Computed values

At the r2SCAN level, a Ga atom (bonded to 4 O; 3.56 Å from the defect) at interstitial H (charge -1; as H on metal; nearest metals Ga at 1.6 Å, Ga at 2.2 Å, Ga at 3.0 Å, Zn at 3.1 Å and Zn at 3.3 Å) in a-GaZnO (Ga:Zn = 1:1) (remark: not checked against measurements; a learned potential made the glass; usually not the lowest form at this charge; without the cell's charged background, about 0.2 eV higher per unit of positive charge; with the core hole its sign may differ) shows a Ga 1s BE shift (initial state only) vs. mean Ga BE of the defect-free film of 0.13 eV and an initial-state chemical shift of the Ga 1s XPS binding energy from the same atom's defect-free value of -0.02 eV.
At the r2SCAN level, a Ga atom (bonded to 4 O; 2.81 Å from the defect) at an O vacancy holding one H (charge -1; as H on metal; the missing O was bonded to 2 In, 1 Ga and 1 Zn; nearest metals In at 1.6 Å, In at 2.0 Å, Zn at 2.2 Å, Ga at 3.3 Å and Ga at 3.4 Å) in amorphous form of InGaZnO4 (remark: not checked against measurements; a learned potential made the glass; metals trap two of the electrons, and in HSE06 such forms are almost never as stable as charge +1; without the cell's charged background, about 0.2 eV higher per unit of positive charge; with the core hole its sign may differ) shows a Ga 1s BE shift (initial state only) vs. mean Ga BE of the defect-free film of 0.16 eV and an initial-state chemical shift of the Ga 1s XPS binding energy from the same atom's defect-free value of 0.09 eV.